Computed values

We ran PBE on the (110) face of CoCu$_2$ [Fm-3m, No. 225] (d$_{slab}$ = 7.8 Å) and found that its spin polarisation of the electronic states near the Fermi level is -65.73 % and its max. atomic spin moment m$_s$ is 1.823 Bohr magnetons. We ran r²SCAN+D3(BJ)-ATM on a neutral vacancy on the chlorine sublattice (V$_\text{Cl}$) in antiperovskite Na$_3$OCl (pure-element reservoirs, 40-atom supercell) and found that its ΔE$_f$ is 5.1 eV. When the (11-20) face of InAlPAs [P3m1, No. 156] (d$_{slab}$ = 8.2 Å) is calculated with PET-OMat-S (machine-learned potential), the specific surface energy is 0.6 J m-2. We ran LDA on a neutral Ga vacancy in GaAlPAs [Pmm2] (32-atom cell) (remark: doubtful: the moment doesn't fit the electron count, so bands are partly filled on this k-mesh) and found that its net spin magnetisation per cell is 1.665 Bohr magnetons and its max. atomic spin moment m$_s$ is 0.129 Bohr magnetons. When PtPd$_2$Ni$_3$Si$_3$ [Amm2, No. 38] is calculated with r²SCAN, the average DOS within approximately ±0.4 eV of the Fermi level is 0.230 states/eV per atom. We ran r²SCAN on HfZrS4 [P-3m1] and found that its calculated band gap is 1.0 eV. When C15 MgZn$_2$ [Fd-3m, No. 227] is calculated with PBEsol, the average DOS within approximately ±0.4 eV of the Fermi level is 0.271 states/eV per atom. We ran HSE06@PBE on neutral hydrogen at an interstitial site (H$_\text{i}$) in GaAlN$_2$ [Pmc2$_1$, No. 26] (supercell size: 32 atoms) and found that its calculated gap between the highest occupied and lowest unoccupied levels is 1.958 eV, its net spin magnetisation per cell is 1 Bohr magnetons and its max. atomic spin moment m$_s$ is 0.193 Bohr magnetons.